Calculated properties

compound & space group & case & method & remark & result \\
\hline
TiSi2 & Fddd & Mn on Si's site, with a the shortest axis and c the longest & RPBE & not checked against measurements & relative formation energy of Mn (most stable site = 0) under extreme Ti-rich conditions, at which a native defect forms at no energy cost 0.00 eV; relative formation energy of Mn (most stable site = 0) under extreme Si-rich conditions, at which a native defect forms at no energy cost 4.45 eV; relative formation energy of Mn (most stable site = 0) at chemical potentials midway between the two limits 1.92 eV \\
Cu(acac) adsorbed on Al-terminated θ-CuAl2(001) precovered with 10.9 O per nm² & - & 1.83 nm² cell, acac: acetylacetonate & optB88-vdW//rev-vdW-DF2 & the same calculation in rev-vdW-DF2 missed its lab check on clean surfaces; the surface itself rearranges; a bond is so stretched that an adsorbate may be little more than its pieces; the layer rearranges into a higher form than its reference, and a lower one may exist; an adsorbed state may be short-lived; the layer has a lower arrangement that the search missed & formation energy referenced to solid Cu and gas-phase CH$_{4}$, H$_{2}$O and H$_{2}$ 2.62 eV \\
interstitial chlorine in amorphous indium zinc oxide (In:Zn = 1:2) & - & at a site where it rests at charge -1 as a chloride ion, with Cl bonded to Zn at 2.25 Å, Zn at 2.53 Å, In at 2.59 Å, Fermi level at the conduction band minimum, against ½Cl2 & HSE06 (relaxed in HSE06) & a learned potential made the glass; not checked against measurements; one site in one model & E$_{f}$ (q = -1) -0.25 eV \\
α-aluminum oxide & - & K on the Al site (K$_\text{Al}$), off-site K, q = -2, direction-averaged, carrier scattering not included & PBEsol (partly with r2SCAN force constants) + T-matrix and Boltzmann transport & the same calculation in r2SCAN missed its lab check on dopants that give free carriers; the defect's scattering is probably a little low & critical defect concentration for a 10% drop in κ$_{L}$ at 300 K 2.8e+19 cm^-3; critical defect concentration for a 50% drop in κ$_{L}$ at 300 K 4.9e+20 cm^-3 \\
an isolated pair of neutral Ne and Sc atoms & - & lowest electronic state found, relative to the separate atoms & scalar-relativistic Hartree-Fock & not checked against measurements & interaction energy ΔE$_{int}$ at 0.125 Å 10507.8 eV; interaction energy ΔE$_{int}$ at 0.15 Å 7681.0 eV; interaction energy ΔE$_{int}$ at 0.2 Å 4439.3 eV; interaction energy ΔE$_{int}$ at 0.25 Å 2776.3 eV; interaction energy ΔE$_{int}$ at 0.3 Å 1858.5 eV; interaction energy ΔE$_{int}$ at 0.35 Å 1318.6 eV \\
orthorhombic hafnium monosilicide(101) & Pnma, orthorhombic & outer planes as cut: Hf/Si/Si/Si at depths of 0.0/0.1/0.4/1.2 Å, axes: 6.9 × 3.8 × 5.2 Å & rev-vdW-DF2 & not checked against measurements & work function Φ 4.29 eV \\
reactant complex of the gas-phase oxidative addition Ir(MeCp) + H2O → IrH(MeCp)(OH) & - & triplet multiplicity & PBE0-D3(BJ)//ωB97X-D3(BJ) & not checked against measurements; strong spin-orbit coupling is left out & enthalpy at 298 K with respect to the infinitely separated reactants -86.7 kJ/mol \\
Ru(CH$_{2}$CHCHCH$_{2}$)(CO)$_{2}$ adsorbed on the Ru(0001) surface & - & - & rev-vdW-DF2 & this method missed its lab check & formation energy referenced to solid Ru and gas-phase CH$_{4}$, H$_{2}$O and H$_{2}$ 5.44 eV \\